Calculated properties

1. Fe2SbS3 (space group Pm): r2SCAN magnetization M 0.00 μB/atom
2. C5H8N4O2 (space group Pca21): r2SCAN+rVV10 convex hull distance ΔE_hull 258 meV per atom, energy of cohesion 4.55 eV atom⁻¹, calculated density 1.53 g cm⁻³